Computed values

- ThFe2As2 in I4/mmm: r2SCAN E_f -0.7 eV per atom
- NiCoSnO₅ in #2: r2SCAN+U+rVV10 E_f -1.1 eV per atom